Simulation summary

According to GGA-PBEsol, TaNbCo<sub>2</sub>Ag<sub>4</sub> in P-4m2 (remark: doubtful: the cell is unstable against strain in DFT) has a stiffness matrix element C11 of 156.8 GPa, a stiffness matrix element C12 of 230.1 GPa, a stiffness matrix element C13 of 163.2 GPa, a stiffness matrix element C33 of 247.4 GPa and a stiffness matrix element C44 of 76.62 GPa.
According to MACE-MPA-0 (machine-learned potential), SrZn<sub>5</sub>P<sub>4</sub> in P-3m1 (remark: without LO-TO splitting) has a highest-frequency Γ mode without LO–TO splitting of 272 cm⁻¹.
At the vdW-DF2 level, Nb<sub>2</sub>Pd in P4/nmm shows a D(E) averaged from about 0.2 eV below to about 0.2 eV above E<sub>F</sub> of 0.851 states/eV per atom.
According to r²SCAN, InZnVF6 in P312 (spins alternating (10-11) planes) has a D(E) averaged from about 0.4 eV below to about 0.4 eV above E<sub>F</sub> of 0.345 states/eV per atom, a highest spin moment of any atom of 1.904 μB and an energy difference E − E<sub>FM</sub> (reference initialized as FM) of 9.79 meV per V atom.
At the GAM level, Mg2CuF8 in C2/m (remark: doubtful: it includes the strain energy of another functional's geometry) shows a formation enthalpy of -2.22 eV/atom.
According to r²SCAN, LaCuAg3Si2 in Amm2 (-1.5% biaxial strain in the (001) plane) has a maximum first-shell bond length around silver of 2.966 Å and a lattice strain perpendicular to the (001) planes of 1.813 %.
According to PET-OMat-S (machine-learned potential), Fe<sub>3</sub>Co<sub>4</sub>Si in I4/mmm has a G<sub>VRH</sub> of 80.40 GPa, a Young's modulus (Voigt–Reuss–Hill average) of 210.0 GPa, a stiffness matrix element C11 of 318.4 GPa, a stiffness matrix element C12 of 58.91 GPa, a stiffness matrix element C13 of 158.8 GPa and a stiffness matrix element C33 of 235.7 GPa.
At the r²SCAN level, Ga4N3P in R3m (at 6 GPa) shows a ΔV/V of -3.668 %.
According to evGW0@r²SCAN, Mg<sub>2</sub>GaAl<sub>3</sub>O<sub>8</sub> in R3m (+2.4% (10-10) biaxial strain) has a theoretical lowest direct bandgap of 6.291 eV.
According to r²SCAN+rVV10, SnS in P2<sub>1</sub>/m has a crystal density of 5.168 g/cm³, a mean nearest-neighbor separation of 2.623 Å, a lattice parameter a of 4.249 Å, a unit-cell edge length b of 4.016 Å, a c of 5.977 Å and an interaxial angle β in the conventional cell of 108.2 deg. Experiment gives SnS (herzenbergite, Pnma) a density of 5.22 g/cm³.
At the PET-OMat-S (machine-learned potential) level, Ta<sub>5</sub>Fe<sub>4</sub>Co in P4/mmm shows a formation enthalpy of -0.15 eV/atom.
At the r²SCAN level, LiAgIn<sub>2</sub>Sn<sub>2</sub>Se<sub>8</sub> in Imm2 shows a formation enthalpy of -0.62 eV/atom.